{"formula": "triclinic C4H14N2O10Te2V2", "sg": "P-1", "xc": "r2SCAN+U+rVV10", "mh* at 7° from [1−10] [mₑ]": 2.6, "[110] hole mass [mₑ]": 3.1}
{"formula": "LaRuRh2Ga4", "sg": "R-3m", "xc": "DFT-r2SCAN", "plasma frequency [eV]": 3.94, "Fermi velocity vF (rms) [×10⁵ m/s]": 5.29, "bulk resistivity × electron mean free path [×10⁻¹⁶ Ω m²]": 17.5, "minimum plasma energy ħω_p [eV]": 1.98, "largest principal value of ωp [eV]": 4.62, "resistivity–mean free path product along the best axis [×10⁻¹⁶ Ω m²]": 12.8}
{"formula": "hexagonal GaPt2Sc", "sg": "P63/mmc", "xc": "DFT-r2SCAN", "formation energy per atom [eV atom⁻¹]": -1.11}
{"formula": "monoclinic HgMgCl4", "sg": "C2/m", "xc": "r2SCAN+rVV10", "mh* (DOS) [mₑ]": 6.5, "effective density of states in the valence band at 300 K [cm⁻³]": 4.1e+20, "E(VB) − E(VB−1) [eV]": 0.00}